r²SCAN-D4/SMD//B3LYP-D4 run on aqueous-phase reaction of HF and H3O⁺ with the Si cluster model Si(SiH3)3-SiH3 that breaks the Si–Si bond, 3 additional explicit water molecules, 1 M preassociated etchant, direct pathway without adduct formation (remark: this method missed its lab check) finished: ΔG(separated reactants → reactant complex) at 25 °C = 33.2 kJ/mol, activation free energy with respect to the isolated reactants at 25 °C (Si–Si scission with Si–F formation and 3 H transfers) = 176.4 kJ/mol, G(product complex) − G(separated reactants) at 25 °C = -9.6 kJ/mol